Computed values

formula & symmetry & functional & E$_{form}$ [eV/atom] \\
\hline
Al$_{4}$CaNi & Cmcm & r2SCAN & -0.43 \\
CsCuZrSe3 & Cmcm & r2SCAN+rVV10 & -1.35 \\
La$_{2}$Mg$_{2}$Sb$_{3}$ & C2/m & r2SCAN+rVV10 & -0.99 \\
Mn$_{2}$O$_{5}$V & Pnma & HSE06 & -2.17 \\